Simulation summary

| crystal | symmetry | case | functional | remark | result | measured |
|---|---|---|---|---|---|---|
| RaSrSTe | R3m | +2% uniaxial strain along [0001] | B3LYP | - | calculated smallest direct gap 3.405 eV | - |
| Cu₄Te₄Ti | I4̄2m | at a pressure of 8 GPa | HSE | - | calculated band gap 1.5 eV | - |
| ordered HgSe₀.₅Te₀.₅ | R3m | biaxially strained by +4.5% in the (112̄0) plane | r²SCAN | - | lowest optical phonon at the zone centre (negative if imaginary) 18.83 cm⁻¹ | - |
| Al₃Cu₂Tb | P6/mmm | - | optB86b-vdW+U+SOC | - | density of states within about 0.2 eV of the Fermi level 0.256 states/eV per atom; largest spin moment on one atom 5.890 μB; largest orbital moment on one atom, in size 1.294 μB | - |
| Ge₂Mn₂Y | I4/mmm | - | GGA-PBEsol | - | density of states within about 0.2 eV of the Fermi level 0.575 states/eV per atom; spin polarisation near the Fermi level -25.33 %; largest spin moment on one atom 2.017 μB | ordered moment = 2.95 μB (for Mn) |
| AgH₂I₄Rb | I222 | - | HSE | - | calculated smallest direct gap 3.984 eV | - |
| Ba₂PbSe₄Sr | P2/m | (001) in-plane biaxial strain of +2.25%, no out-of-plane cell relaxation | LDA (VWN) | - | calculated band gap 2.1 eV | - |
| Al2STeSe | Cc | - | MS2 | doubtful: it includes the strain energy of another functional's geometry | energy of mixing from Al2SSe2 and Al2STe2 in the Imm2 structure 9.339 meV/atom | - |
| Al₂Sc | P6₃/mmc | - | GGA-PBEsol | - | phonon-limited resistivity at 300 K 19 μΩ cm | - |
| Sr2CaZr3N6 | C2/m | - | r²SCAN | - | formation energy -1.6 eV/atom | - |
| AsPRb₂Se₆ | Imm2 | - | GGA-PBEsol | doubtful: the cell and its end members may not have kept one structure | energy of mixing from RbPSe3 and RbAsSe3 in the Immm structure 1.227 meV/atom | - |
| AlInScTi | I4/mmm | constrained to the ZrScInAl lattice | r²SCAN | - | density of states within about 0.2 eV of the Fermi level 0.433 states/eV per atom; spin polarisation near the Fermi level 28.84 %; largest spin moment on one atom 1.351 μB | - |
| ordered Ga₀.₂₅Al₀.₇₅P₀.₇₅Sb₀.₂₅ | P3m1 | - | GGA-PBEsol | - | shear modulus (Hill average) 36.96 GPa; Young's modulus (Hill average) 94.98 GPa; elastic constant C11 123.9 GPa; elastic constant C12 52.35 GPa; elastic constant C13 38.82 GPa; elastic constant C33 156.0 GPa | - |
| CaIrLa | I4mm | constrained to the CaLaNi lattice | GGA-PBEsol | - | phonon-limited resistivity at 300 K 32 μΩ cm | - |
| AgSScSe | Cm | biaxially strained by -1% in the (010) plane | MACE-MPA-0 (machine-learned potential) | without LO-TO splitting | highest zone-center phonon frequency 273 cm-1 | - |
| CdHg₅Se₂Te₄ | Cm | at a pressure of 2 GPa | r²SCAN | without LO-TO splitting | highest zone-center phonon frequency 174 cm-1 | - |
| C₆Si₅Ti | P3m1 | - | r²SCAN | doubtful: two programs disagree under PBEsol | lattice thermal conductivity along the c axis at 300 K 41.72 W/(m K) | - |
| α-tin | - | biaxially strained by +0.5% in the (110) plane | HSE | - | energy relative to the unstrained cell 0.509 meV/atom; mean in-plane stress, positive in tension 0.464 GPa | - |
| Al₆AsGaP₆ | R3m | - | PET-MAD-S 1.6 (machine-learned potential) | - | lowest optical phonon at the zone centre (negative if imaginary) 47.69 cm⁻¹ | - |
| ordered Mg₀.₂₅Cd₀.₂₅Zn₀.₅Te | I4̄ | - | DFT-LDA | - | mean electron effective mass 0.09 m_e | - |
| Sr2WCO6 | P-1 | - | GGA-PBEsol | - | density 6.523 g/cm³; mean distance to the nearest neighbour 2.052 Å; lattice constant a 5.472 Å; lattice constant b 5.472 Å; lattice constant c 5.540 Å; mean distance from the C site to its 6 nearest neighbours 2.023 Å | - |
| AgHfZr₂ | P4/mmm | - | PET-OMat-S (machine-learned potential) | - | bulk modulus 100 GPa | - |
| AuLiP₂ | Cm | - | GGA-PBEsol | - | lattice constant a 10.46 Å; lattice constant b 3.219 Å; lattice constant c 4.640 Å; density 6.098 g/cm³; mean distance to the nearest neighbour 2.314 Å; β of the conventional cell 112.0 ° | - |
| Br₄InKRb₂ | P2/m | - | GGA-PBEsol | - | mean electron effective mass 0.54 m_e | - |